Computed values

Compound & System & Theory & Remark & Thermodynamic transition level ε(+4/+2) referenced to the valence band maximum of monoclinic HfO2 [eV] \\
\hline
O-deficient site (V_O) with 2 H added, close to the monoclinic HfO2(001)/a-SiO2 interface & 2.5 Å into the monoclinic HfO2 from interface 1 & HISS & one site in one model; the passivant doesn't stay bonded at the defect; its depth differs with its charge; the same calculation in HSE06 missed its lab check & 2.55 \\